At the DFT-r2SCAN level, LuSb2O4I (#123) shows a field gradient Vzz (I) of 20.8 ×10²¹ V/m², a field gradient's asymmetry (I) of 0.00, a quadrupole coupling size (I) of 345 MHz and a highest NQR line (I) of 104 MHz.